First-principles data

Crystal  Case  Theory  B–Cl distance (bond formed in the reaction) [Å]  B–Cl Mayer BO (bond made in the reaction)
intermediate species in the vapor-phase ligand exchange of MoH(O)2Cl with BH3 producing MoH2(O)2 and BH2Cl  singlet spin state, old bonds retained alongside the new  ωB97X-D3(BJ)  1.90  0.78
intermediate species in the vapor-phase ligand exchange of WH2(O)Cl2 with BH3 producing WH3(O)Cl and BH2Cl  singlet spin state, old bonds retained alongside the new  ωB97X-D3(BJ)  1.87  0.93